Computed values

monoclinic CuAt<sub>2</sub>O<sub>6</sub> (P2<sub>1</sub>) | r2SCAN+U | mean Bader basin volume (Cu) 9.4 Å³ | mean Bader basin volume (At) 16.0 Å³ | mean Bader basin volume (O) 14.1 Å³
orthorhombic Ca<sub>4</sub>Ni<sub>3</sub>Ga (Pmm2) | DFT (r2SCAN) | colour CIELAB (L*) 78 | colour CIELAB (a*) 0.00 | colour CIELAB (b*) 1 | colour CIELAB (C*) 1
monoclinic C<sub>14</sub>H<sub>13</sub>IN<sub>2</sub>O<sub>5</sub> (Cc) | r2SCAN+rVV10 | mean electron mass 21.00 m_e
monoclinic RbMgVI<sub>6</sub> (C2) | r2SCAN+U+rVV10 shifted to the HSE06 gap | calculated onset above band gap 0.10 eV | onset of direct absorption at 10 per μm 3.29 eV | direct absorption at 589 nm 5.2 per μm | efficiency of an ideal solar cell 0.5 μm thick by direct absorption 21.4 %